crystal, symmetry, system, theory, result
FeB-type manganese monoboride, Pnma, (110) slab, r2SCAN meta-GGA, electron work function 4.50 eV
FePdPt2, P4/mmm, -, r2SCAN meta-GGA, volume per atom 14.5 A^3/atom